Computed values

HSE06+D3 run on W3Se4STe [P1, no. 1] finished: average distance between Se and its 3 nearest neighbours = 2.519 angstrom
r2SCAN meta-GGA run on Rb2Tl4TaNbSe8 [P-42m] finished: orientationally averaged effective hole mass (harmonic average) = 0.598 m₀, 50th-percentile optical transition energy = 4.610 eV
HSE06 hybrid DFT run on Y2Sc4Ge3O2 [I4/mmm, no. 139], substitutional Si impurity at the Ge site (9-fold site), 8.33% Si finished: density of states N(E) averaged over approximately EF ± 0.4 eV = 0.416 states/eV per atom
WC run on Nb2CN [Imm2, no. 44] (remark: doubtful: it includes the strain energy of another functional's geometry) finished: formation energy = -0.82 eV/atom
rev-vdW-DF2 run on Sr2HfS4(100) slab [Pbam, no. 55], 14.6 Å film finished: E_vac − E_CBM = 3.88 eV
HSE06 hybrid DFT run on Nb6WZn [I4/mmm], Cu substituting for Zn, 1 in 4 finished: density of states N(E) averaged over approximately EF ± 0.4 eV = 0.832 states/eV per atom
TM run on Pt3Al [P4/mbm] finished: density of states N(E) averaged over approximately EF ± 0.4 eV = 0.535 states/eV per atom
GFN1-xTB (tight binding) run on TaMo3Se8 [Pm, no. 6], substitutional As impurity at the Se site (site 7 of 8), 6.25% As (remark: doubtful: the average over energy may be far from the value at the Fermi level itself, and can even change the other way) finished: density of states N(E) averaged over approximately EF ± 0.4 eV = 0.517 states/eV per atom
r2SCAN meta-GGA run on AlB2-type YB2 [P6/mmm, no. 191], substitutional Re impurity at the Y site, 1 in 18 (remark: doubtful) finished: ΔE_sub = 1.14 eV
DFT (PBEsol) run on Mg3N2 [Ia-3], Se substituting for Mg, 1 in 24 finished: ΔE_sub = 4.04 eV
PBEsol+DMFT run on ZrNi4Ag [F-43m, no. 216] finished: largest screened d-shell local moment in the paramagnetic phase = 0.106 Bohr magnetons, largest instantaneous d-shell magnetic moment = 1.013 Bohr magnetons
r2SCAN meta-GGA run on Y3AsS2 [Immm, no. 71], neutral S interstitial, 30-atom cell, from the pure elements finished: defect formation energy = 1.13 eV
LAK run on Li2RaGeTe4 [I-42m, no. 121] (remark: doubtful: it includes the strain energy of another functional's geometry) finished: formation energy = -0.93 eV/atom
HLE16 run on TlCuZrSe3(110) slab [Cmcm, no. 63], 11.0 Å film finished: calculated smallest direct gap = 1.202 eV
r2SCAN meta-GGA run on PbNbF6(110) slab [Fm-3m, no. 225], 9.4 Å film (remark: doubtful: a missing or small moment may come from starting with too little spin, or none) finished: density of states N(E) averaged over approximately EF ± 0.2 eV = 1.056 states/eV per atom
optB88-vdW run on Fr9Bi2Sb [Immm, no. 71] finished: calculated E_gap = 0.00 eV
r2SCAN meta-GGA run on BaTiO3 [Amm2, no. 38], substitutional Mg impurity at the Ti site, 1 in 8 finished: lattice parameter a = 4.004 angstrom, unit-cell edge length b = 5.708 angstrom, cell length c = 5.724 angstrom, average distance from the impurity site to the 6 nearest atoms = 2.126 angstrom, ΔV_atom/V_atom = 0.453 %
HSE06 hybrid DFT run on K2AcBiTe4 [P2/m, no. 10] finished: calculated E_gap = 2.04 eV
HSE06 hybrid DFT run on ScInAl, (11-20) film, about 14 Å thick, with Mg for the outermost Al finished: density of states N(E) averaged over approximately EF ± 0.2 eV = 0.400 states/eV per atom
rVV10 run on Mo3VS4Te4 [Imm2, no. 44], neutral S vacancy (next to 3 Mo), 24-atom cell, from the pure elements finished: defect formation energy = 3.42 eV
DFT (PBEsol) run on ScAsTe [Pnma, no. 62] finished: B0 = 78 GPa
DFT (PBEsol) run on CuAg4 [Immm] finished: density of states N(E) averaged over approximately EF ± 0.4 eV = 0.270 states/eV per atom
DFT (PBEsol) run on SrPSe3 [P21/c], (100) surface, 11.5 Å film finished: E_vac − E_CBM = 3.34 eV
DFT (PBEsol) run on Pd3Sn(100) slab [I4/mmm, no. 139], 6.1 Å film finished: density of states N(E) averaged over approximately EF ± 0.2 eV = 0.429 states/eV per atom
optB88-vdW run on TiSnSe4 [P-3m1], Hf substituting for Sn, 1 in 8 finished: calculated energy gap between occupied and unoccupied states = 0.045 eV
rev-vdW-DF2 run on Cd2SeTe [Pmm2], neutral Cd vacancy (site 5 of 6), 24-atom cell (remark: doubtful) finished: cell spin magnetic moment = 0.005 Bohr magnetons, largest atomic spin magnetic moment = 0.001 Bohr magnetons
r2SCAN meta-GGA run on Ag2V3S6Se(10-10) slab [P-62m, no. 189], 4.7 Å film finished: WF = 5.19 eV
r2SCAN meta-GGA run on Nb14VPt [P4/mmm, no. 123] finished: density of states N(E) averaged over approximately EF ± 0.4 eV = 1.051 states/eV per atom
HSE06 hybrid DFT run on Y3NO3 [R-3m, no. 166] finished: calculated largest Eg near the Fermi energy = 3.341 eV, calculated energy gap between occupied and unoccupied states = 3.341 eV
DFT-LDA run on HfZrPd2Ge2 [Pmn21, no. 31] (remark: doubtful: it includes the strain energy of another functional's geometry) finished: alloy formation enthalpy from the Pnma parent compounds ZrPdGe and HfPdGe = 0.578 meV per atom
r2SCAN meta-GGA run on BaTa2O6 [C2/m], W substituting for Ta, 1 in 12 finished: cell spin magnetic moment = 1 Bohr magnetons
DFT (PBEsol) run on SrBi2Al2O7 [R32], neutral Bi vacancy, 48-atom cell, from the pure elements finished: defect formation energy = 7.93 eV